## low-density amorphous SiO2, reaction Si-O + HF → Si-F + H-O of one molecule with one Si-O bond, at one 1.63 Å bond picked for a low product, with the attacked Si bonded to 4 O, and the leaving O to 2 Si at an angle of 160° to the bond, with the molecule beside it, before it reacts
r2SCAN+rVV10 results
remark: the glass is a bond-switching model
distance from the attacked Si to the leaving O: 1.63 Å
distance from the attacked Si to the molecule's F: 2.88 Å
distance from the molecule's F to the transferred H: 0.95 Å
distance from the leaving O to the transferred H: 3.27 Å

## methylated silica glass (SiCOH) with three Si atoms for every two methyl groups (simulation cell Si27C18O45H54), reaction Si-O + HCl → Si-Cl + H-O of one molecule with one Si-O bond, at one 1.64 Å bond picked for a low product, with the attacked Si bonded to 3 O and 1 C, and the leaving O to 2 Si at an angle of 140° to the bond, at the transition state
r2SCAN+rVV10 results
remark: the glass is a bond-switching model
distance from the attacked Si to the leaving O: 2.02 Å
distance from the attacked Si to the molecule's Cl: 2.33 Å
distance from the molecule's Cl to the transferred H: 2.03 Å
distance from the leaving O to the transferred H: 0.99 Å